Simulation summary

EuErRuH6 in F-43m | DFT (r2SCAN) | cell volume per atom 10 A^3/atom
BaMg4Si2 in P42/mnm, (221) facet | DFT (r2SCAN) | E_surf 0.7 J/m2
TlSiAsO6 in P312 | G0W0 from r2SCAN | calculated G₀W₀ quasiparticle band gap 3.50 eV
Nd6O7Se2 in P2/m | DFT (r2SCAN) (remark: 4f moments left out) | total magnetic moment per atom 0.0 μ_B/atom
Ag2HgSnTe4 in P-42m | DFT (PBEsol) | crystal density 6.59 g/cm3 | decomposition energy (negative if stable) 48 meV/atom | DOS at EF 0.16 per eV per atom
GaAlO3 in P2/c | PBE0 | cell volume per atom 9 A^3/atom
Rb2BaTa2O7 in I4/mmm | hybrid DFT (HSE06) | calculated minimum direct energy gap 3.94 eV | bandgap calculated with spin–orbit coupling (SOC) 3.58 eV
Na2Hf(BO3)2 in R-3 | r2SCAN+rVV10 | formation energy per atom -2.9 eV atom⁻¹
MnV2O7 in Pa-3 | r2SCAN+U | shear modulus μ 37 GPa | elastic modulus 86 GPa
BaSrTaNbO7 in Cm | DFT (r2SCAN) | total magnetic moment per atom 0.0 μ_B/atom
V2Ge2N in P63/mmc, neutral vacancy on the Ge sublattice | DFT (r2SCAN) | change in net magnetic moment per vacancy 0.10 μB
NbW2B3 in Cmcm | DFT (r2SCAN) | bulk modulus B0 329 GPa
Ge2Si in P-42m | DFT (r2SCAN) | cell volume per atom 22 A^3/atom
scandium arsenate in P21/c, (11-1) facet, atoms: as cut | r2SCAN+rVV10 | IE (semilocal DFT) 7.95 eV | semi-local DFT electron affinity (EA) 5.24 eV
Ca6BeTh6F30 in R-3 | DFT (r2SCAN) | electronic contribution to the dielectric constant from r2SCAN 3.37
Ag2HgSiSe4 in I-4 | r2SCAN+rVV10 | cell volume per atom 25 A^3/atom
NaGa2HfSiN5 in Pm | DFT (r2SCAN) | shear modulus μ 83 GPa | elastic modulus 212 GPa
Ba3ZnO4 in R-3c | DFT (r2SCAN) | crystal density 6.03 g/cm3 | decomposition energy (negative if stable) 27 meV/atom | E_coh per atom 4.87 eV atom⁻¹
Cu3Mn2TaO6 in C2/m | r2SCAN+U+rVV10 | total magnetic moment per atom 0.0 μ_B/atom
MgScHfN3 in Imm2 | DFT (r2SCAN) | formation energy per atom -1.9 eV atom⁻¹
Er2Pt9Ga3 in Cmcm, (110) facet | RPBE | E_ads(H) from RPBE -0.32 eV | OH adsorption energy (RPBE) -0.44 eV | difference in adsorption energy (H minus OH) calculated with the RPBE functional 0.13 eV
ZrNbBi in I4/mmm | r2SCAN+rVV10 | crystal density 9.80 g/cm3 | decomposition energy (negative if stable) 42 meV/atom | E_coh per atom 5.40 eV atom⁻¹ | DOS at EF 0.53 per eV per atom
Er3CoI3 in P21/m, neutral I vacancy, I-rich | r2SCAN+rVV10 | defect formation enthalpy ΔHf 3.2 eV
Ba2NiNbO6 in R-3m, neutral vacancy on the O sublattice, under oxygen-rich conditions | r2SCAN+U | defect formation enthalpy ΔHf -0.1 eV
NaMgHf2AuB5 in P-3m1 | DFT (r2SCAN) | total magnetic moment per atom 0.0 μ_B/atom
BaNbF6 in C2/m | hybrid DFT (HSE06) | calculated minimum direct energy gap 2.30 eV
bismuth scandate in Pnma | DFT (r2SCAN) | area-weighted mean surface energy from the Wulff construction 0.52 J/m2 | area fraction of the dominant facet family in the Wulff shape 50 % | Wulff shape flatness 1.65 | elongation of the equilibrium crystal shape 1.11 | equilibrium crystal shape (ECS) sphericity Ψ 0.80 | ΔEf (5 nm particle) -2.420 eV atom⁻¹
Ti13Sn8N7 in R-3m | DFT (r2SCAN) | bulk modulus B0 121 GPa
Au2Ti4N3 in R-3m, without spin polarization | DFT (r2SCAN) | cell volume per atom 12 A^3/atom
Sc6SeO12 in R-3 | DFT (r2SCAN) | total magnetic moment per atom 0.0 μ_B/atom
WTeO6 in P-3m1 | r2SCAN+U | total magnetic moment per atom 0.0 μ_B/atom
Ba2MgSe3 in Pnma | r2SCAN+rVV10 | crystal density 4.85 g/cm3 | decomposition energy (negative if stable) -8 meV/atom | E_coh per atom 4.49 eV atom⁻¹